Within r²SCAN with HSE06 band edges, an indium atom occupying a silicon lattice site in MgSi₂B₁₂ in Pnma, No. 62 (direct coordinates 0.08 0.25 0.87, Wyckoff symbol 4c) (remark: further charges may be stable) is found to have a zero phonon line (hole capture at charge -1) of 1.49 eV, a relaxation energy (hole capture at charge -1) of 0.28 eV, a mean phonon energy (hole capture at charge -1) of 69 meV, a lower bound on the Huang Rhys factor (hole capture at charge -1) of 4.1, a classical barrier to nonradiative capture (hole capture at charge -1) of 1.29 eV and an emission peak if radiative (hole capture at charge -1) of 1.20 eV.

A barium atom occupying a cesium lattice site in cesium tetrathioarsenate in Pnma, No. 62 (defect on 8d at 0.04, 0.54, 0.3, under the growth conditions where it forms most easily) was studied in r²SCAN+rVV10 with HSE06 band edges (remark: further charges may be stable), where its formation energy with Fermi level in mid gap equals 0.34 eV.

Within r2SCAN, Cl on C's site next to interstitial N in 4H-SiC in P63mc (remark: Cl_C–N_i(+2) is lower with its parts further apart) is found to have a metastable transition level above valence band (+2/+1) of 1.88 eV.

Lithium at an interstitial site in chromium trioxide in Ama2, No. 40 (Δμ from equilibrium with the host's decomposition products) was studied in r²SCAN+rVV10 with HSE06 band edges (remark: further charges may be stable), where its formation energy with Fermi level at valence band top (charge +1) equals -1.31 eV and its formation energy with Fermi level at valence band top (charge 0) equals 1.05 eV.

Interstitial aluminum in MgAl₂Se₄ in R-3m, No. 166 was studied in HSE06 (remark: further charges may be stable), where its transition level above valence band (+3/+2) equals 0.62 eV, its transition level below conduction band (+3/+2) equals 1.46 eV, its transition level above valence band (+2/+1) equals 0.68 eV, its transition level below conduction band (+2/+1) equals 1.40 eV, its transition level above valence band (+1/0) equals 2.04 eV and its transition level below conduction band (+1/0) equals 0.04 eV.

Within r²SCAN with HSE06 band edges, Si vacancy in Ge5Si11 in P1 (site 1a at 1.0 0.5 0.5) (remark: further charges may be stable) is found to have a transition level above valence band (0/-1) of 0.82 eV and a transition level below conduction band (0/-1) of 0.26 eV.

The complex formed by a chlorine atom occupying a tellurium lattice site and a phosphorus atom occupying a tellurium lattice site in zinc telluride was studied in HSE06, where its net spin moment (charge 0) equals 0 μB.

An aluminum atom occupying a zinc lattice site in ZnGeAsP in Cc, No. 9 was studied in HSE06, where its transition level above valence band (+1/0) equals 1.59 eV and its transition level below conduction band (+1/0) equals 0.02 eV.

Within HSE06, Ag₂Al₂Te₃S (11-1) in C2, No. 5 (outermost layer S, subsurface AgAlTe, from the bulk band edges) is found to have an ionization energy of 5.98 eV.

Within r²SCAN with HSE06 band edges, a barium-on-scandium antisite in BaSc₂Si₃O₁₀ in P2₁/m, No. 11 (remark: further charges may be stable) is found to have an emission width at 300 K (electron capture at charge 0) of 0.82 eV.

The (010) surface of Ag2O3 in Fdd2 (ending in O over Ag, from the bulk band edges) was studied in r2SCAN, where its ionization energy equals 6.82 eV.

Hole self-trapping in Ag₃BiO₃ in I4₁, No. 80 was studied in r2SCAN, where its trapping energy equals 0.11 eV, its level above valence band equals 0.27 eV and its distortion energy equals 0.16 eV.

Within HSE06, Sc on Ca's site in CaF2 in Pnma is found to have a transition level above valence band (+1/0) of 7.83 eV, a transition level below conduction band (+1/0) of 2.19 eV, a transition level above valence band (0/-1) of 9.60 eV and a transition level below conduction band (0/-1) of 0.42 eV.

Within HSE06, N vacancy in ZnGa2GeN4 in I-42m (remark: further charges may be stable) is found to have a transition level above valence band (+3/+1) of 0.26 eV, a transition level below conduction band (+3/+1) of 2.73 eV, a transition level above valence band (+1/0) of 2.73 eV and a transition level below conduction band (+1/0) of 0.26 eV.

The complex formed by a nitrogen atom occupying an oxygen lattice site and hydrogen at an interstitial site in anatase (titanium dioxide) was studied in HSE06 (remark: the host may rearrange around N_O–H_i(+8); N_O–H_i(+8) may not be converged; shallow levels aren't counted), where its highest stable charge equals 8 e.

A chromium atom occupying a copper lattice site in Cu₂CdSiTeSe₃ in Cm, No. 8 (defect formation energy minimized over growth conditions) was studied in r²SCAN with HSE06 band edges, where its formation energy with Fermi level at valence band top (charge +1) equals 0.77 eV and its formation energy with Fermi level at valence band top (charge 0) equals 1.54 eV.